First-principles data

DFT (PBEsol) run on MgCd2SSe2 (P3m1), (11-20) surface, 3.9 Å film finished: E_vac − E_VBM = 5.86 eV